CdB3O3(OH)5·H2O (space group P-1, No. 2) | HSE06 | computed smallest direct gap: 6.45 eV | computed E_gap with SO coupling: 6.39 eV